Calculated properties

the reaction Hf(N(CH3)2)3(NH3)* → Hf(N(CH3)2)3(NH2)* + H* on Hf/N-terminated HfN(100) by r2SCAN+rVV10//rev-vdW-DF2 (remark: the same calculation in rev-vdW-DF2 missed its lab check; the barrier may be too low, as DFT didn't follow the whole path) => forward activation barrier from the adsorbed reactant 0.22 eV
rutile stannic oxide [P4₂/mnm], nearest-neighbor Ta(Sn)–Va(Sn) pair, charge -2, spin 1/2, about C1 symmetry, nucleus: Sn with 6 O at 2.05 to 2.08 Å, 3.98 Å from the atom with the most spin by r2SCAN on HSE06 geometries => net unpaired spin inside the atomic Voronoi polyhedron -0.001 electrons
gaseous InMe2Ph, name: dimethyl(phenyl)indium by G0W0@ωB97X-D3(BJ)//ωB97X-D3(BJ) (remark: not checked against measurements) => ionisation energy of occupied level 2, counted from the highest, degenerate levels grouped 9.1 eV, ionisation energy of occupied level 3, counted from the highest, degenerate levels grouped 9.4 eV, ionisation energy of occupied level 4, counted from the highest, degenerate levels grouped 11.9 eV, ionisation energy of occupied level 5, counted from the highest, degenerate levels grouped 12.3 eV, ionisation energy of occupied level 6, counted from the highest, degenerate levels grouped 12.4 eV, ionisation energy of occupied level 7, counted from the highest, degenerate levels grouped 13.7 eV
a-InGaZnO (In:Ga:Zn = 2:3:1), Ga atom (bonded to 5 O at 1.86 to 2.09 Å), defect-free, quenched sample 8 by LAK on r2SCAN geometries (remark: such values missed their lab check; a learned potential made the glass) => NQCC C_Q for Ga-71 -19.9 MHz